Computed values

DFT (PBEsol) predicts that monoclinic AuAg5Pd3Mn2 (space group Cm, no. 8) has a mean density of states in a window of roughly ±0.4 eV centred on EF of 0.402 states/eV per atom, a near-EF spin polarization of -27.76 %, a largest on-site spin moment of 4.064 Bohr magnetons and a ΔE_mix vs. C2/m Mn2Pd3Au6 and C2/m Mn2Pd3Ag6 of -2.464 meV per atom.

N12 predicts that the (1 1 0) facet of orthorhombic Cu3InO2 (space group Cmce, no. 64) (9.2 Å slab) has an electron affinity of 3.8 eV.